DFT results

[HSE06 at r2SCAN's lattice] Si, C–Al complex (C_i–Al_Si), charge 0, C2v symmetry, local vibrational mode: the highest of 3: harmonic frequency calculated in the 64-atom host supercell with one k-point = 970 cm⁻¹
[r2SCAN+rVV10] germanium (100)-(2×1) surface with one OH group and one hydrogen atom per dimer and the groups lined up on one side of the row, band of the symmetric C-H stretch of CH3 bonded to Si (3 modes per cell) at the reacting site after the step O-H* + SiMe3(NMe2) → O-SiMe3* + HNMe2, 1.3 nm² surface cell (remark: the product may have lower forms): ω_harm (intensity-weighted mean) = 3011 cm⁻¹, fundamental frequency in the Morse oscillator model = 2883 cm⁻¹, harmonic wavenumber with deuterium substituted for hydrogen = 2163 cm⁻¹